Computed values

K2HgF6 in Fm-3m | DFT (LDA) | energy of formation: -1.93 eV/atom
Hf2Ta2S5Se3 in P3m1 | HSE06+D3(BJ) (remark: doubtful: it includes the strain energy of another functional's geometry) | energy of formation: -1.36 eV/atom
Ti2Ta2AgCu5 in P4mm | DFT-r2SCAN | energy of formation: 0.05 eV/atom
Ni5Mn3 in I4/mmm | DFT (LDA) (remark: doubtful: it includes the strain energy of another functional's geometry) | energy of formation: 0.17 eV/atom
MoZnO2 in R-3m | DFT-r2SCAN | energy of formation: -1.37 eV/atom
ZnPtAg3 in Cm | DFT-HSE06 (remark: doubtful: it includes the strain energy of another functional's geometry) | energy of formation: -0.10 eV/atom
InGa4N2As3 in R3m | vdW-DF3-opt2 (remark: doubtful: it includes the strain energy of another functional's geometry) | energy of formation: -0.04 eV/atom
Cu4CoSn2S7 in C2 | MACE-MPA-0 (machine-learned potential) (remark: not the ground state) | energy of formation: -0.33 eV/atom